Calculated properties

[DFT-PBEsol] Ni₂Pt₂Al₃Si₅ (space group Fmm2, orthorhombic): alloy formation enthalpy from the P4/mmm parent compounds NiPtAl₄ and NiPtSi₄ = -100.6 meV atom⁻¹